A sheet of Hf5SSe8Te (space group Cm) (2 layers) was studied in rVV10, where its cleavage energy equals 0.4 J/m².

Within DFT-HSE06, the yttrium scandium aluminum oxide YSc2AlO6 (space group R3) is found to have a lattice constant a of 5.295 Å and a lattice constant c of 14.14 Å.

Within DFT (LDA), a (1 0 0)-oriented intermetallic Ag4Zn5 surface (space group I4/mmm) (16.5 Å slab) (remark: doubtful: it includes the strain energy of another functional's geometry) is found to have a surface energy of 1.7 J/m².

Zn3MgSi4N8 (space group C2) was studied in DFT-PBEsol (remark: doubtful: it relaxed to a cell whose proportions differ from the given one's by over 8%), where its mean electron mass equals 0.38 electron masses.